{"compound": "Mo1 Se4 W1", "space_group": "No. 187", "system": "arsenic replacing selenium (next to 3 Mo), sublattice concentration 1/16", "method": "MACE-MPA-0+D3(BJ) (machine-learned potential)", "substitution energy E_sub [eV]": 1.31}